Simulation summary

A sheet of InGeTe3 in P-31m (1 layer) was studied in DFT (LDA), where its calculated band gap equals 0.89 eV.

The (100) surface of Cs2CuMnCl6 in I4/mmm (3.6 Å film) was studied in HISS, where its calculated band gap equals 2.87 eV.

the (11-20) Ag₂CaSe₂ surface in P-3m1, #164 (8.6 Å thick) was studied in DFT-HSE06, where its calculated band gap equals 1.75 eV.

Ni₃Ge₂ in R-3m, #166 was studied in DFT-HSE06, where its calculated band gap equals 0.00 eV.

Within DFT-HSE06, Hg₄BeSe₃TeS in C2, #5 is found to have a calculated band gap of 0.47 eV.

the (11-20) GaCuNiLa surface in R3m, #160 (10.5 Å thick) was studied in r2SCAN+rVV10, where its calculated band gap equals 0.00 eV.

Within evGW0@PBEsol, Ga2GeSe in I-42d is found to have a calculated band gap of 1.20 eV.

the (010) AlLa₂Si surface in Amm2, #38 (11.2 Å thick) was studied in DFT-r2SCAN, where its calculated band gap equals 0.00 eV.